Calculated properties

rev-vdW-DF2 on r²SCAN+rVV10 geometries run on SiO2 (amorphous, ordinary density, from bond switching), one Ar atom, at the bottleneck of one simulation cell, within a ring of 8 Si and 8 O, centered 2.03 Å from the nearest atom of the unperturbed glass, shortest contact Ar···O 2.62 Å (remark: the same calculation in r2SCAN+rVV10 missed its lab check on average over such films; the glass is a bond-switching model) finished: permeation barrier (highest point on the lowest-barrier path through the glass, relative to the free gas) = 1.28 eV, diffusion energy barrier ΔE_diff (top of the easiest pathway through the glass, with the lowest-energy site as zero) = 1.50 eV